DFT results

| Formula | Space group | System | Method | Ionization potential (IP) [eV] |
|---|---|---|---|---|
| ordered Mg₀.₅Zn₀.₅O (112̄0) | P3m1 | film 9.8 angstroms in thickness | DFT-PBE | 5.62 |